{"formula": "Ru(Me-amd)2(CO)2 adsorbed on Ru(0001) precovered with 7.5 O per nm²", "case": "1.59 nm² cell, Me-amd: N,N'-dimethylacetamidinate", "xc": "rev-vdW-DF2", "largest Ru-N bond length inside the adsorbate [Å]": 2.19, "largest Ru-C bond length inside the adsorbate [Å]": 2.18, "largest C-O bond length inside the adsorbate [Å]": 1.18}